Ga₂Tl₂SeTe₃ in No. 42, uniaxial [100] strain of +0.75% | DFT-PBEsol | E_strain: 0.292 meV per atom | uniaxial stress σ (positive in tension): 0.478 GPa
CuLaOSe in No. 129, +1% biaxial strain parallel to (001) | DFT-PBEsol | E_strain: 1.564 meV per atom | average in-plane normal stress (+ tensile, − compressive): 1.482 GPa
ZrSe₂ in No. 164, uniaxial [11̄00] strain of +1% | MACE-MPA-0+D3(BJ) (machine-learned potential) | E_strain: 0.781 meV per atom | uniaxial stress σ (positive in tension): 1.010 GPa
CuAgCl₂ in No. 156, -2.4% biaxial strain parallel to (0001) | GFN1-xTB (tight binding) | E_strain: 3.885 meV per atom | average in-plane normal stress (+ tensile, − compressive): -1.065 GPa
AlGa₄In₃Se₈ in No. 156, uniaxial [11̄00] strain of +1% | MACE-MPA-0+D3(BJ) (machine-learned potential) | E_strain: 0.559 meV per atom | uniaxial stress σ (positive in tension): 0.672 GPa
altaite (PbTe), uniaxial [001] strain of +1% | PW91 | E_strain: 1.041 meV per atom | uniaxial stress σ (positive in tension): 0.998 GPa
ordered W₀.₅Mo₀.₅Se₂ in No. 187, +0.75% biaxial strain parallel to (0001) | DFT (LDA) | E_strain: 1.438 meV per atom | average in-plane normal stress (+ tensile, − compressive): 1.761 GPa
GeBiSbS₄, two-dimensional structure, both in-plane lattice constants changed by +1.6% | PET-OMAD-S (machine-learned potential) | E_strain: 3.093 meV per atom | avg. in-plane σ2D (tension > 0): 1.516 N/m
SnS₂ in No. 227, ε_biax = +1% in the (001) plane, all other strains zero | DFT-PBE | E_strain: 1.299 meV per atom | average in-plane normal stress (+ tensile, − compressive): 0.830 GPa
Al₃Ga₃P₄As₂ in No. 25, uniaxial [010] strain of -1% | GFN1-xTB (tight binding) | E_strain: 0.691 meV per atom | uniaxial stress σ (positive in tension): -1.007 GPa
CoPtPdNi in Pm, -0.5% biaxial strain in the (001) plane | EAM (force field) | E_strain: 0.299 meV per atom | average in-plane normal stress (+ tensile, − compressive): -0.742 GPa
hexagonal CdSe, uniaxial [0001] strain of +1% | DFT-PBEsol | E_strain: 0.409 meV per atom | uniaxial stress σ (positive in tension): 0.590 GPa
In2GaAlO6 in R3, +3% uniaxial strain along [11-20], other dimensions held | MACE-MPA-0+D3(BJ) (machine-learned potential) | E_strain: 9.667 meV per atom | uniaxial stress σ (positive in tension): 9.326 GPa
InCu₂ScS₄ in No. 82, +0.75% biaxial strain parallel to (100) | DFT-PBEsol | E_strain: 0.351 meV per atom | average in-plane normal stress (+ tensile, − compressive): 0.422 GPa
ZrSi₂N₄ in No. 160, ε_biax = +3.6% in the (0001) plane, all other strains zero | DFT-PBEsol | E_strain: 41.52 meV per atom | average in-plane normal stress (+ tensile, − compressive): 16.15 GPa
ThCr2Si2-type Co₂PrSi₂, +0.8% biaxial strain parallel to (001) | DFT-PBE (remark: doubtful: the reference from which the result counts may be unsound) | E_strain: -3.653 meV per atom